a dielectric-dependent hybrid+SOC predicts that the β-Al0.25In0.5Ga1.25O3/β-In0.5Ga1.5O3 heterojunction, (001) orientation, at the in-plane lattice constant of β-Al0.25In0.5Ga1.25O3 (remark: this method failed a lab check: barrier for holes) has a valence band offset of β-Al0.25In0.5Ga1.25O3 with respect to β-In0.5Ga1.5O3 of 0.0732 eV.
HSE06+SOC gives the CdS0.75Te0.25/In0.5Al0.5As heterojunction, (110) orientation, at the in-plane lattice constant of InP a valence band offset of CdS0.75Te0.25 with respect to In0.5Al0.5As of -0.439 eV, a theoretical bandgap of CdS0.75Te0.25 of 1.38 eV and a theoretical bandgap of In0.5Al0.5As of 1.42 eV.
a dielectric-dependent hybrid+SOC predicts that the BaTi0.75Ge0.25O3/CaSnO3 heterojunction, (001) orientation, at the in-plane lattice constant of BiAl0.25Sc0.75O3 has a valence band offset of BaTi0.75Ge0.25O3 with respect to CaSnO3 of 0.884 eV, a theoretical bandgap of BaTi0.75Ge0.25O3 of 3.36 eV and a theoretical bandgap of CaSnO3 of 4.93 eV.
HSE06+SOC predicts that the Zn0.0625Cd0.9375Te/InSb heterojunction, (110) orientation, at the in-plane lattice constant of InSb has a valence band offset of Zn0.0625Cd0.9375Te with respect to InSb of -0.702 eV, a theoretical bandgap of Zn0.0625Cd0.9375Te of 1.26 eV and a theoretical bandgap of InSb of 0.0771 eV.
a dielectric-dependent hybrid+SOC predicts that KTa0.75Nb0.25O3/Ba0.5Sr0.5TiO3 on SrTiO3(001) has a valence band offset of KTa0.75Nb0.25O3 with respect to Ba0.5Sr0.5TiO3 of -0.458 eV, a theoretical bandgap of KTa0.75Nb0.25O3 of 3.55 eV and a theoretical bandgap of Ba0.5Sr0.5TiO3 of 3.30 eV.
HSE06+SOC predicts that the AlN/In0.1875Al0.375Ga0.4375N heterojunction, (0001) orientation, at the in-plane lattice constant of GaN (remark: this method failed a lab check: barrier for holes) has a valence band offset of AlN with respect to In0.1875Al0.375Ga0.4375N of -0.404 eV.
a dielectric-dependent hybrid+SOC gives the LaScO3/YScO3 heterojunction, (001) orientation, at the in-plane lattice constant of KTaO3 a valence band offset of LaScO3 with respect to YScO3 of -0.0250 eV, a theoretical bandgap of LaScO3 of 6.20 eV and a theoretical bandgap of YScO3 of 6.53 eV.
a dielectric-dependent hybrid+SOC gives the KTaO3/YScO3 heterojunction, (001) orientation, at the in-plane lattice constant of KTaO3 a valence band offset of KTaO3 with respect to YScO3 of -0.0436 eV, a theoretical bandgap of KTaO3 of 3.77 eV and a theoretical bandgap of YScO3 of 6.53 eV.